Computed values

## GaF3(01-12) at its fivefold site, ligand transfer F* + SiCl(CH3)3 → Cl* + SiF(CH3)3, which hands Cl to a top Ga atom (originally bonded to 5 F), 2.01 nm² cell
r²SCAN+rVV10 results
Cl-Ga separation at the saddle point (bond formed in the reaction): 2.25 Å
Si-F separation at the saddle point (bond formed in the reaction): 2.13 Å
r(Si-Cl) at the TS, bond broken: 2.55 Å
lower bound on the barrier's imaginary frequency along the reaction coordinate at the transition state: 117 cm^-1